Simulation summary

DFT (LDA) gives the polar Pca2₁ phase of Hf0.5Zr0.5O2 with 6.25 cat.% Ca and compensating vacancies on 3.12% of O sites (Hf15Zr15Ca2O62 SQS (one configuration), (001) film strained biaxially by -2%, collective polarization reversal with role reversal of polar and spacer layers) (remark: the same calculation in r2SCAN+rVV10 missed its lab check; real films switch at far lower fields) an intrinsic coercive field from the maximum slope of the switching path, forward of 11.1 MV/cm and a backward-switching intrinsic E_c, from the steepest gradient of the energy–polarization path of 3.6 MV/cm.
DFT (LDA) predicts that ZrO2, polar orthorhombic phase (Pca21) (biaxial strain 0% in the (011) film plane, domain-wall-free polarization switching through the t-phase) (remark: the same calculation in r2SCAN+rVV10 missed its lab check; real films switch at far lower fields) has an intrinsic coercive field from the maximum slope of the switching path, forward of 11.0 MV/cm and a backward-switching intrinsic E_c, from the steepest gradient of the energy–polarization path of 11.0 MV/cm.